Calculated properties

Q: What does r2SCAN+rVV10 give for the bismuth cobalt sulfide BiCoS (#198)?
A: The formation energy is -0.22 eV per atom.

Q: What does r2SCAN give for the palladium technetium selenide Pd15TcSe32 (#1) (without spin polarization)?
A: The formation energy is -0.29 eV per atom.

Task: estimate the r2SCAN+rVV10 result for Ag3InF7 (C2/c).
Answer: formation energy -1.78 eV per atom

Task: estimate the r2SCAN result for the manganese arsenide Mn5As4 (#36).
Answer: formation energy -0.42 eV per atom

Task: estimate the r2SCAN result for the lutetium iron silicide LuFe10Si2 (#71).
Answer: formation energy -0.20 eV per atom

Task: estimate the r2SCAN+U result for NiAlW2O8 (P1).
Answer: formation energy -2.26 eV per atom

Task: estimate the r2SCAN+rVV10 result for CdCu2GeTeS3 (#8).
Answer: formation energy -0.41 eV per atom

Task: estimate the r2SCAN result for ordered Ba0.5Ca0.5Ga2O4 (#44).
Answer: formation energy -2.47 eV per atom

Q: What does r2SCAN give for SrMg12 (I4/mmm)?
A: The formation energy is -0.03 eV per atom.

Q: What does r2SCAN give for the lanthanum indium nitride La3InN (#63)?
A: The formation energy is -0.92 eV per atom.

Q: What does r2SCAN+rVV10 give for Ga2S5 (C2/m)?
A: The formation energy is -0.43 eV per atom.

Q: What does r2SCAN+rVV10 give for Zr2CN (#166)?
A: The formation energy is -1.58 eV per atom.